Crystal, Space group, System, Theory, Wavenumber of the lowest-lying optical phonon at the Brillouin zone centre (negative if imaginary) [cm-1]
K₆O₂S, P3̄1m, -, r²SCAN, 29.48
Hg₃ZnSTe₃, R3m, -, Stillinger-Weber (force field), 52.93
PtNi₃O₆, R3, +1% equibiaxial strain in (0001), r²SCAN, 180.2
Ta₂CuRuNi₂Ga₂, C222, -, HSE, 53.63